tetragonal CuSnO2 [No. 99], 2D sheet, 1L by DFT-PBE (remark: doubtful) -> DOS near EF (about ±0.2 eV) 0.281 states/eV per atom
TaRu2Al [P4/mmm], (110) surface, 8.7 Å film by DFT-PBE -> DOS near EF (about ±0.2 eV) 0.574 states/eV per atom